Simulation summary

[r2SCAN] amorphous InGaZnO4 (cooled at 3 K/ps), O atom (bonded to 2 In and 1 Ga; 2.87 Å from the defect) at an O vacancy (charge +2; the missing O was bonded to 2 Ga and 2 Zn; nearest metals Ga at 2.1 Å, Zn at 2.2 Å, Zn at 2.3 Å, Ga at 2.4 Å and In at 3.4 Å) (remark: not checked against measurements; a learned potential made the glass; without the cell's charged background, about 0.2 eV higher per unit of positive charge; with the core hole its sign may differ): O 1s binding energy shift without final-state effects, relative to the O average in the defect-free film = 0.05 eV, change in the atom's initial-state O 1s binding energy on introducing the defect = 0.13 eV
[r2SCAN] amorphous In-Ga-Zn oxide (In:Ga:Zn = 5:1:6), O atom (bonded to 2 In and 2 Zn; 2.41 Å from the defect) at interstitial H (charge -1; as H on metal; nearest metals Zn at 1.6 Å, Zn at 1.9 Å, In at 2.0 Å, Zn at 2.2 Å and In at 3.4 Å) (remark: not checked against measurements; a learned potential made the glass; usually not the lowest form at this charge; without the cell's charged background, about 0.2 eV higher per unit of positive charge; with the core hole its sign may differ): O 1s binding energy shift without final-state effects, relative to the O average in the defect-free film = -0.53 eV, change in the atom's initial-state O 1s binding energy on introducing the defect = -0.25 eV
[r2SCAN] amorphous In-Ga oxide (In:Ga = 1:2), O atom (bonded to 2 In and 2 Ga; 2.73 Å from the defect) at an O vacancy (charge +2; the missing O was bonded to 2 In and 1 Ga; nearest metals In at 2.2 Å, In at 2.3 Å, Ga at 2.8 Å, Ga at 3.3 Å and Ga at 3.5 Å) (remark: not checked against measurements; a learned potential made the glass; includes a lasting rearrangement of the glass; without the cell's charged background, about 0.2 eV higher per unit of positive charge; with the core hole its sign may differ): O 1s binding energy shift without final-state effects, relative to the O average in the defect-free film = 0.70 eV, change in the atom's initial-state O 1s binding energy on introducing the defect = 0.55 eV
[r2SCAN] amorphous Ga-Zn oxide (Ga:Zn = 1:2), O atom (bonded to 2 Ga and 1 Zn; 2.59 Å from the defect) at interstitial H (charge -1; as H on metal; nearest metals Zn at 1.6 Å, Zn at 1.7 Å, Zn at 2.9 Å, Zn at 3.1 Å and Ga at 3.2 Å) (remark: not checked against measurements; a learned potential made the glass; usually not the lowest form at this charge; without the cell's charged background, about 0.2 eV higher per unit of positive charge; with the core hole its sign may differ): O 1s binding energy shift without final-state effects, relative to the O average in the defect-free film = 0.24 eV, change in the atom's initial-state O 1s binding energy on introducing the defect = -0.01 eV
[r2SCAN] indium gallium oxide (amorphous, 2 In per 1 Ga), O atom (bonded to 3 In and 1 Ga; 3.90 Å from the defect) at interstitial H (charge -1; as a hydroxyl; nearest metals In at 2.4 Å, In at 2.5 Å, In at 2.5 Å, In at 2.6 Å and Ga at 3.0 Å) (remark: not checked against measurements; a learned potential made the glass; metals trap two of the electrons, and in HSE06 such forms are almost never as stable as charge +1; includes a lasting rearrangement of the glass; without the cell's charged background, about 0.2 eV higher per unit of positive charge; with the core hole its sign may differ): O 1s binding energy shift without final-state effects, relative to the O average in the defect-free film = 0.54 eV, change in the atom's initial-state O 1s binding energy on introducing the defect = 0.15 eV
[r2SCAN] indium gallium oxide (amorphous, 1 In per 1 Ga), O atom (bonded to 3 Ga; 3.12 Å from the defect) at interstitial H (charge +1; as a hydroxyl; nearest metals Ga at 2.4 Å, In at 2.6 Å, In at 2.6 Å, In at 2.7 Å and In at 2.9 Å) (remark: not checked against measurements; a learned potential made the glass; without the cell's charged background, about 0.2 eV higher per unit of positive charge; with the core hole its sign may differ): O 1s binding energy shift without final-state effects, relative to the O average in the defect-free film = 0.23 eV, change in the atom's initial-state O 1s binding energy on introducing the defect = 0.11 eV
[r2SCAN] glassy Ga2O3, O atom (bonded to 3 Ga; 3.15 Å from the defect) at an O vacancy holding two H (charge +2; as one H on metal and a hydroxyl; the missing O was bonded to 3 Ga; nearest metals Ga at 1.9 Å, Ga at 2.3 Å, Ga at 2.5 Å, Ga at 2.7 Å and Ga at 2.9 Å) (remark: not checked against measurements; a learned potential made the glass; without the cell's charged background, about 0.2 eV higher per unit of positive charge; with the core hole its sign may differ): O 1s binding energy shift without final-state effects, relative to the O average in the defect-free film = -0.33 eV, change in the atom's initial-state O 1s binding energy on introducing the defect = -0.17 eV
[r2SCAN] gallium zinc oxide (amorphous, 2 Ga per 1 Zn), O atom (bonded to 1 Ga and 2 Zn; 3.64 Å from the defect) at interstitial H (charge -1; as a hydroxyl; nearest metals Ga at 2.4 Å, Ga at 2.4 Å, Ga at 2.7 Å, Zn at 2.8 Å and Ga at 3.1 Å) (remark: not checked against measurements; a learned potential made the glass; metals trap two of the electrons; includes a lasting rearrangement of the glass; without the cell's charged background, about 0.2 eV higher per unit of positive charge; with the core hole its sign may differ): O 1s binding energy shift without final-state effects, relative to the O average in the defect-free film = -0.37 eV, change in the atom's initial-state O 1s binding energy on introducing the defect = -0.13 eV
[r2SCAN] amorphous indium gallium zinc oxide with an atomic ratio of In:Ga:Zn = 1:3:2, O atom (bonded to 1 In, 1 Ga and 2 Zn; 2.92 Å from the defect) at interstitial H (charge -1; as a hydroxyl; nearest metals Ga at 2.4 Å, Zn at 2.4 Å, In at 2.7 Å, Ga at 3.0 Å and Ga at 3.0 Å) (remark: not checked against measurements; a learned potential made the glass; metals trap two of the electrons, and in HSE06 such forms are almost never as stable as charge +1; without the cell's charged background, about 0.2 eV higher per unit of positive charge; with the core hole its sign may differ): O 1s binding energy shift without final-state effects, relative to the O average in the defect-free film = 0.30 eV, change in the atom's initial-state O 1s binding energy on introducing the defect = 0.01 eV
[r2SCAN] indium zinc oxide (amorphous, 1 In per 1 Zn), O atom (bonded to 1 In and 3 Zn; 2.77 Å from the defect) at an O vacancy (charge 0; the missing O was bonded to 1 In and 2 Zn; nearest metals In at 1.2 Å, Zn at 1.8 Å, Zn at 1.8 Å, In at 3.4 Å and Zn at 3.5 Å) (remark: not checked against measurements; a learned potential made the glass; with the core hole its sign may differ): O 1s binding energy shift without final-state effects, relative to the O average in the defect-free film = 0.03 eV, change in the atom's initial-state O 1s binding energy on introducing the defect = 0.05 eV
[r2SCAN] amorphous In-Ga-Zn oxide (In:Ga:Zn = 1:2:1), O atom (bonded to 2 In, 1 Ga and 1 Zn; 3.85 Å from the defect) at interstitial H (charge -1; as a hydroxyl; nearest metals Ga at 2.5 Å, Ga at 2.5 Å, Ga at 2.8 Å, In at 2.8 Å and In at 3.0 Å) (remark: not checked against measurements; a learned potential made the glass; it may ionize in a larger cell; metals trap two of the electrons, and in HSE06 such forms are almost never as stable as charge +1; includes a lasting rearrangement of the glass; without the cell's charged background, about 0.2 eV higher per unit of positive charge; with the core hole its sign may differ): O 1s binding energy shift without final-state effects, relative to the O average in the defect-free film = 0.17 eV, change in the atom's initial-state O 1s binding energy on introducing the defect = 0.06 eV
[r2SCAN] amorphous In-Ga-Zn oxide (In:Ga:Zn = 2:1:2), O atom (bonded to 3 In; 2.63 Å from the defect) at an O vacancy with one H 2.1 Å away (charge -1; as H on metal; the missing O was bonded to 3 In and 1 Zn; the metals nearest to the vacant site are Zn at 1.7 Å, In at 1.7 Å, In at 2.1 Å, In at 2.6 Å and Zn at 3.6 Å) (remark: not checked against measurements; a learned potential made the glass; it may ionize in a larger cell; metals trap two of the electrons, and in HSE06 such forms are almost never as stable as charge +1; without the cell's charged background, about 0.2 eV higher per unit of positive charge; with the core hole its sign may differ): O 1s binding energy shift without final-state effects, relative to the O average in the defect-free film = -0.60 eV, change in the atom's initial-state O 1s binding energy on introducing the defect = -0.01 eV
[r2SCAN] gallium zinc oxide (amorphous, 1 Ga per 5 Zn), O atom (bonded to 4 Zn; 3.30 Å from the defect) at an O vacancy (charge 0; the missing O was bonded to 1 Ga and 2 Zn; nearest metals Zn at 1.6 Å, Zn at 1.6 Å, Ga at 2.4 Å, Zn at 2.7 Å and Zn at 2.8 Å) (remark: not checked against measurements; a learned potential made the glass; with the core hole its sign may differ): O 1s binding energy shift without final-state effects, relative to the O average in the defect-free film = -0.08 eV, change in the atom's initial-state O 1s binding energy on introducing the defect = -0.24 eV
[r2SCAN] amorphous In-Ga-Zn oxide (In:Ga:Zn = 1:3:6), O atom (bonded to 2 Ga and 2 Zn; 3.26 Å from the defect) at interstitial H (charge +1; as a hydroxyl; nearest metals Zn at 2.3 Å, Ga at 2.5 Å, Ga at 2.6 Å, Zn at 2.7 Å and Ga at 3.1 Å) (remark: not checked against measurements; a learned potential made the glass; without the cell's charged background, about 0.2 eV higher per unit of positive charge; with the core hole its sign may differ): O 1s binding energy shift without final-state effects, relative to the O average in the defect-free film = 0.70 eV, change in the atom's initial-state O 1s binding energy on introducing the defect = 0.02 eV
[r2SCAN] gallium zinc oxide (amorphous, 1 Ga per 1 Zn), O atom (bonded to 2 Ga and 2 Zn; 3.23 Å from the defect) at interstitial H (charge -1; as H on metal; nearest metals Zn at 1.6 Å, Zn at 2.2 Å, Zn at 2.4 Å, Zn at 2.8 Å and Ga at 2.8 Å) (remark: not checked against measurements; a learned potential made the glass; usually not the lowest form at this charge; includes a lasting rearrangement of the glass; without the cell's charged background, about 0.2 eV higher per unit of positive charge; with the core hole its sign may differ): O 1s binding energy shift without final-state effects, relative to the O average in the defect-free film = 0.52 eV, change in the atom's initial-state O 1s binding energy on introducing the defect = 0.06 eV
[r2SCAN] amorphous indium gallium zinc oxide with an atomic ratio of In:Ga:Zn = 4:2:3, O atom (bonded to 4 In; 2.87 Å from the defect) at an O vacancy holding one H (charge -1; as H on metal; the missing O was bonded to 1 In, 1 Ga and 2 Zn; nearest metals Ga at 1.7 Å, Zn at 1.9 Å, Zn at 1.9 Å, In at 2.6 Å and Ga at 3.2 Å) (remark: not checked against measurements; a learned potential made the glass; metals trap two of the electrons, and in HSE06 such forms are almost never as stable as charge +1; without the cell's charged background, about 0.2 eV higher per unit of positive charge; with the core hole its sign may differ): O 1s binding energy shift without final-state effects, relative to the O average in the defect-free film = -0.03 eV, change in the atom's initial-state O 1s binding energy on introducing the defect = -0.03 eV
[r2SCAN] amorphous indium gallium zinc oxide with an atomic ratio of In:Ga:Zn = 2:3:1, O atom (of a hydroxyl; neighbours Zn at 1.88 Å (which has 4 O), In at 2.11 Å (6 O); H at 0.980 Å; 0.98 Å from the defect) at interstitial H (charge -1; as a hydroxyl; nearest metals Zn at 2.3 Å, Ga at 2.5 Å, In at 2.7 Å, In at 3.0 Å and Ga at 3.1 Å) (remark: not checked against measurements; a learned potential made the glass; it may ionize in a larger cell; metals trap two of the electrons, and in HSE06 such forms are almost never as stable as charge +1; includes a lasting rearrangement of the glass; without the cell's charged background, about 0.2 eV higher per unit of positive charge; with the core hole its sign may differ): O 1s binding energy shift without final-state effects, relative to the O average in the defect-free film = 0.22 eV, change in the atom's initial-state O 1s binding energy on introducing the defect = 0.79 eV
[r2SCAN] amorphous indium gallium zinc oxide with an atomic ratio of In:Ga:Zn = 10:1:1, O atom (bonded to 4 In; 2.77 Å from the defect) at an O vacancy holding two H (charge 0; as two H on metals; the missing O was bonded to 2 In and 1 Ga; nearest metals In at 1.8 Å, In at 2.1 Å, Ga at 2.9 Å, In at 3.2 Å and In at 3.5 Å) (remark: not checked against measurements; a learned potential made the glass; with the core hole its sign may differ): O 1s binding energy shift without final-state effects, relative to the O average in the defect-free film = 0.30 eV, change in the atom's initial-state O 1s binding energy on introducing the defect = 0.03 eV
[r2SCAN] amorphous indium gallium zinc oxide with an atomic ratio of In:Ga:Zn = 1:1:4, O atom (bonded to 1 Ga and 3 Zn; 2.94 Å from the defect) at an O vacancy with one H 2.1 Å away (charge -1; as H on metal; the missing O was bonded to 1 Ga and 2 Zn; the metals nearest to the vacant site are Ga at 1.5 Å, Zn at 1.6 Å, Zn at 1.9 Å, Ga at 3.3 Å and Zn at 3.4 Å) (remark: not checked against measurements; a learned potential made the glass; it may ionize in a larger cell; metals trap two of the electrons, and in HSE06 such forms are almost never as stable as charge +1; without the cell's charged background, about 0.2 eV higher per unit of positive charge; with the core hole its sign may differ): O 1s binding energy shift without final-state effects, relative to the O average in the defect-free film = 0.28 eV, change in the atom's initial-state O 1s binding energy on introducing the defect = 0.02 eV
[r2SCAN] amorphous In-Ga oxide (In:Ga = 1:5), O atom (bonded to 3 Ga; 3.13 Å from the defect) at an O vacancy (charge +2; the missing O was bonded to 3 Ga; nearest metals Ga at 2.1 Å, Ga at 2.4 Å, Ga at 3.0 Å, Ga at 3.1 Å and Ga at 3.6 Å) (remark: not checked against measurements; a learned potential made the glass; includes a lasting rearrangement of the glass; without the cell's charged background, about 0.2 eV higher per unit of positive charge; with the core hole its sign may differ): O 1s binding energy shift without final-state effects, relative to the O average in the defect-free film = 0.71 eV, change in the atom's initial-state O 1s binding energy on introducing the defect = 0.16 eV
[r2SCAN] amorphous Ga-Zn oxide (Ga:Zn = 5:1), O atom (neighbours Ga at 1.88 Å (which has 5 O), Ga at 1.90 Å (4 O), Ga at 1.98 Å (6 O), Zn at 2.48 Å (4 O); 2.59 Å from the defect) at interstitial H (charge -1; as H on metal; nearest metals Zn at 1.7 Å, Ga at 1.7 Å, Zn at 2.5 Å, Ga at 2.9 Å and Ga at 3.1 Å) (remark: not checked against measurements; a learned potential made the glass; usually not the lowest form at this charge; without the cell's charged background, about 0.2 eV higher per unit of positive charge; with the core hole its sign may differ): O 1s binding energy shift without final-state effects, relative to the O average in the defect-free film = -0.93 eV, change in the atom's initial-state O 1s binding energy on introducing the defect = -0.59 eV
[r2SCAN] indium zinc oxide (amorphous, 2 In per 1 Zn), O atom (bonded to 3 In and 1 Zn; 2.74 Å from the defect) at an O vacancy (charge +2; the missing O was bonded to 2 In and 1 Zn; nearest metals Zn at 1.5 Å, In at 2.1 Å, Zn at 2.7 Å, In at 2.9 Å and Zn at 3.1 Å) (remark: not checked against measurements; a learned potential made the glass; without the cell's charged background, about 0.2 eV higher per unit of positive charge; with the core hole its sign may differ): O 1s binding energy shift without final-state effects, relative to the O average in the defect-free film = 0.20 eV, change in the atom's initial-state O 1s binding energy on introducing the defect = -0.02 eV
[r2SCAN] amorphous In-Ga-Zn oxide (In:Ga:Zn = 3:1:1), O atom (bonded to 2 In, 1 Ga and 1 Zn; 3.57 Å from the defect) at interstitial H (charge -1; as a hydroxyl; nearest metals Zn at 2.6 Å, In at 2.9 Å, In at 2.9 Å, Ga at 3.0 Å and In at 3.1 Å) (remark: not checked against measurements; a learned potential made the glass; it may ionize in a larger cell; metals trap two of the electrons, and in HSE06 such forms are almost never as stable as charge +1; without the cell's charged background, about 0.2 eV higher per unit of positive charge; with the core hole its sign may differ): O 1s binding energy shift without final-state effects, relative to the O average in the defect-free film = 0.05 eV, change in the atom's initial-state O 1s binding energy on introducing the defect = 0.00 eV
[r2SCAN] amorphous indium gallium zinc oxide with an atomic ratio of In:Ga:Zn = 1:4:1, O atom (bonded to 3 Ga; 3.29 Å from the defect) at an O vacancy (charge 0; the missing O was bonded to 1 In, 1 Ga and 1 Zn; nearest metals Ga at 1.5 Å, In at 1.6 Å, Zn at 2.2 Å, Ga at 3.3 Å and Ga at 3.6 Å) (remark: not checked against measurements; a learned potential made the glass; with the core hole its sign may differ): O 1s binding energy shift without final-state effects, relative to the O average in the defect-free film = -0.22 eV, change in the atom's initial-state O 1s binding energy on introducing the defect = 0.08 eV
[r2SCAN] amorphous In-Zn oxide (In:Zn = 5:1), O atom (bonded to 3 In and 1 Zn; 2.68 Å from the defect) at interstitial H (charge +1; as a hydroxyl; nearest metals Zn at 2.5 Å, In at 2.6 Å, In at 2.7 Å, In at 2.9 Å and In at 3.1 Å) (remark: not checked against measurements; a learned potential made the glass; without the cell's charged background, about 0.2 eV higher per unit of positive charge; with the core hole its sign may differ): O 1s binding energy shift without final-state effects, relative to the O average in the defect-free film = 0.12 eV, change in the atom's initial-state O 1s binding energy on introducing the defect = 0.00 eV
[r2SCAN] amorphous In-Ga-Zn oxide (In:Ga:Zn = 3:2:1), O atom (bonded to 3 In and 1 Ga; 2.90 Å from the defect) at interstitial H (charge -1; as H on metal; nearest metals In at 1.8 Å, Ga at 1.9 Å, Ga at 2.3 Å, In at 2.6 Å and Ga at 3.7 Å) (remark: not checked against measurements; a learned potential made the glass; usually not the lowest form at this charge; includes a lasting rearrangement of the glass; without the cell's charged background, about 0.2 eV higher per unit of positive charge; with the core hole its sign may differ): O 1s binding energy shift without final-state effects, relative to the O average in the defect-free film = 0.12 eV, change in the atom's initial-state O 1s binding energy on introducing the defect = -0.03 eV
[r2SCAN] glassy In2O3, O atom (bonded to 4 In; 2.59 Å from the defect) at an O vacancy holding one H (charge +1; as H on metal; the missing O was bonded to 4 In; nearest metals In at 2.3 Å, In at 2.4 Å, In at 2.5 Å, In at 2.5 Å and In at 3.0 Å) (remark: not checked against measurements; a learned potential made the glass; without the cell's charged background, about 0.2 eV higher per unit of positive charge; with the core hole its sign may differ): O 1s binding energy shift without final-state effects, relative to the O average in the defect-free film = 0.27 eV, change in the atom's initial-state O 1s binding energy on introducing the defect = 0.29 eV
[r2SCAN] amorphous indium gallium zinc oxide with an atomic ratio of In:Ga:Zn = 5:1:3, O atom (bonded to 1 In and 3 Zn; 3.36 Å from the defect) at interstitial H (charge -1; as H on metal; nearest metals Zn at 1.7 Å, Zn at 1.9 Å, In at 2.3 Å, Ga at 2.4 Å and Zn at 3.1 Å) (remark: not checked against measurements; a learned potential made the glass; usually not the lowest form at this charge; without the cell's charged background, about 0.2 eV higher per unit of positive charge; with the core hole its sign may differ): O 1s binding energy shift without final-state effects, relative to the O average in the defect-free film = -0.49 eV, change in the atom's initial-state O 1s binding energy on introducing the defect = 0.07 eV
[r2SCAN] amorphous In-Zn oxide (In:Zn = 1:3), O atom (bonded to 1 In and 3 Zn; 2.85 Å from the defect) at an O vacancy (charge +2; the missing O was bonded to 1 In and 2 Zn; nearest metals Zn at 2.2 Å, In at 2.2 Å, Zn at 2.2 Å, Zn at 2.5 Å and Zn at 2.8 Å) (remark: not checked against measurements; a learned potential made the glass; without the cell's charged background, about 0.2 eV higher per unit of positive charge; with the core hole its sign may differ): O 1s binding energy shift without final-state effects, relative to the O average in the defect-free film = 0.13 eV, change in the atom's initial-state O 1s binding energy on introducing the defect = 0.37 eV
[r2SCAN] indium zinc oxide (amorphous, 1 In per 2 Zn), O atom (bonded to 1 In and 3 Zn; 2.51 Å from the defect) at an O vacancy holding two H (charge +2; as one H on metal and a hydroxyl; the missing O was bonded to 1 In and 3 Zn; nearest metals Zn at 1.7 Å, In at 1.9 Å, Zn at 2.2 Å, Zn at 2.7 Å and In at 3.3 Å) (remark: not checked against measurements; a learned potential made the glass; without the cell's charged background, about 0.2 eV higher per unit of positive charge; with the core hole its sign may differ): O 1s binding energy shift without final-state effects, relative to the O average in the defect-free film = 0.46 eV, change in the atom's initial-state O 1s binding energy on introducing the defect = 0.50 eV
[r2SCAN] amorphous indium gallium zinc oxide with an atomic ratio of In:Ga:Zn = 2:1:3, O atom (bonded to 3 In and 1 Zn; 3.46 Å from the defect) at interstitial H (charge -1; as a hydroxyl; nearest metals Zn at 2.5 Å, Zn at 2.6 Å, In at 2.8 Å, Ga at 3.0 Å and In at 3.2 Å) (remark: not checked against measurements; a learned potential made the glass; it may ionize in a larger cell; metals trap two of the electrons, and in HSE06 such forms are almost never as stable as charge +1; includes a lasting rearrangement of the glass; without the cell's charged background, about 0.2 eV higher per unit of positive charge; with the core hole its sign may differ): O 1s binding energy shift without final-state effects, relative to the O average in the defect-free film = -0.33 eV, change in the atom's initial-state O 1s binding energy on introducing the defect = -0.34 eV
[r2SCAN] amorphous In-Ga oxide (In:Ga = 3:1), O atom (bonded to 3 In; 3.84 Å from the defect) at an O vacancy with one H 3.2 Å away (charge -1; as H on metal; the missing O was bonded to 4 In; the metals nearest to the vacant site are In at 1.8 Å, In at 1.8 Å, In at 2.4 Å, In at 3.8 Å and In at 3.8 Å) (remark: not checked against measurements; a learned potential made the glass; metals trap two of the electrons, and in HSE06 such forms are almost never as stable as charge +1; without the cell's charged background, about 0.2 eV higher per unit of positive charge; with the core hole its sign may differ): O 1s binding energy shift without final-state effects, relative to the O average in the defect-free film = -0.38 eV, change in the atom's initial-state O 1s binding energy on introducing the defect = -0.02 eV